Simulation summary

At the rVV10 level, PdTeSe (space group P2<sub>1</sub>/c) (-0.8% uniaxial strain along [010]) shows a mean density of states in a window of roughly ±0.4 eV centred on E<sub>F</sub> of 0.574 states/eV per atom, an E<sub>strain</sub> of 0.273 meV/atom and a σ<sub>uniaxial</sub> (tensile > 0) of -0.421 GPa.

According to LAK, Ru<sub>10</sub>SiGe (space group C2/m) has a mean density of states in a window of roughly ±0.4 eV centred on E<sub>F</sub> of 0.996 states/eV per atom.

According to optPBE-vdW, Hf2ZrTi3Nb3Pd3 (space group Cmm2) has a mean density of states in a window of roughly ±0.4 eV centred on E<sub>F</sub> of 1.007 states/eV per atom and an alloy formation enthalpy from the P4mm parent compounds HfTiNbPd and ZrTiNbPd of 0.310 meV/atom.

At the WC level, hexagonal close-packed rhenium shows a mean density of states in a window of roughly ±0.4 eV centred on E<sub>F</sub> of 0.859 states/eV per atom.

At the vdW-DF2 level, ZnPtBa<sub>2</sub>Sb<sub>2</sub> (space group Amm2) shows a mean density of states in a window of roughly ±0.4 eV centred on E<sub>F</sub> of 0.428 states/eV per atom.

At the HSEsol level, CdZnHf<sub>10</sub> (space group I4/mmm) shows a mean density of states in a window of roughly ±0.4 eV centred on E<sub>F</sub> of 0.808 states/eV per atom.

According to hybrid DFT (HSE06), CrTiC (space group P4/nmm) has a mean density of states in a window of roughly ±0.4 eV centred on E<sub>F</sub> of 0.216 states/eV per atom and a maximum zone-centre phonon frequency ω<sub>max</sub> of the modelled cell of 697.9 1/cm.

According to rVV10, Nb<sub>2</sub>TaS<sub>6</sub> (space group Cm) has a mean density of states in a window of roughly ±0.4 eV centred on E<sub>F</sub> of 0.709 states/eV per atom, a shear modulus (VRH average) of 26.67 GPa, an isotropic Young's modulus in the Voigt–Reuss–Hill (VRH) scheme of 68.38 GPa, a maximum zone-centre phonon frequency ω<sub>max</sub> of the modelled cell of 376.3 1/cm, an alloy formation enthalpy from the R3m parent compounds TaS<sub>2</sub> and NbS<sub>2</sub> of -0.998 meV/atom and a Poisson's ratio ν<sub>H</sub> in the Hill approximation of 0.282.

At the DFT (r2SCAN) level, Ni2CuAg5 (space group P2/m) shows a mean density of states in a window of roughly ±0.4 eV centred on E<sub>F</sub> of 0.577 states/eV per atom, a maximum zone-centre phonon frequency ω<sub>max</sub> of the modelled cell of 236.3 1/cm, a maximum site-projected spin moment of 0.623 μ_B and an alloy formation enthalpy from the R-3m parent compounds NiCu<sub>3</sub> and NiAg<sub>3</sub> of 59.77 meV/atom.

According to SOGGA, La2LuY3Bi6 (space group C2/m) has a mean density of states in a window of roughly ±0.4 eV centred on E<sub>F</sub> of 0.190 states/eV per atom.

At the DFT (PBEsol) level, GaZnZrHf (space group F222) shows a mean density of states in a window of roughly ±0.4 eV centred on E<sub>F</sub> of 0.660 states/eV per atom.

At the DFT (PBEsol) level, B1 SbAl shows a mean density of states in a window of roughly ±0.4 eV centred on E<sub>F</sub> of 0.501 states/eV per atom and a maximum zone-centre phonon frequency ω<sub>max</sub> of the modelled cell of 211.8 1/cm.

According to hybrid DFT (HSE06), Co<sub>3</sub>MoCr<sub>2</sub>Ta<sub>6</sub> (space group Immm) has a mean density of states in a window of roughly ±0.4 eV centred on E<sub>F</sub> of 0.431 states/eV per atom, a spin polarization ratio near the Fermi energy of 45.69 % and a maximum site-projected spin moment of 1.774 μ_B.

According to hybrid DFT (HSE06), BiTi<sub>2</sub>As<sub>3</sub> (space group Fmm2) has a mean density of states in a window of roughly ±0.4 eV centred on E<sub>F</sub> of 0.180 states/eV per atom.

At the DFT (PBEsol) level, BiRhNb (space group F-43m) shows a mean density of states in a window of roughly ±0.4 eV centred on E<sub>F</sub> of 1.124 states/eV per atom, a spin polarization ratio near the Fermi energy of 30.48 %, a maximum zone-centre phonon frequency ω<sub>max</sub> of the modelled cell of 192.6 1/cm and a maximum site-projected spin moment of 0.633 μ_B.

At the DFT (PBEsol) level, Ta5Nb3Au2 (space group Amm2) shows a mean density of states in a window of roughly ±0.4 eV centred on E<sub>F</sub> of 0.941 states/eV per atom, a shear modulus (VRH average) of 51.22 GPa, an isotropic Young's modulus in the Voigt–Reuss–Hill (VRH) scheme of 141.5 GPa, a maximum zone-centre phonon frequency ω<sub>max</sub> of the modelled cell of 209.4 1/cm, an alloy formation enthalpy from the Fmmm parent compounds Ta<sub>4</sub>Au and Nb<sub>4</sub>Au of -4.878 meV/atom and a Poisson's ratio ν<sub>H</sub> in the Hill approximation of 0.381.